With r2SCAN, we obtain for orthorhombic Ta5Ru6Cu intermetallic in Immm, orthorhombic an elastic stiffness C11 of 396 GPa, an elastic stiffness C12 of 228 GPa, an elastic stiffness C13 of 167 GPa, an elastic stiffness C22 of 340 GPa, an elastic stiffness C23 of 231 GPa and an elastic stiffness C33 of 400 GPa.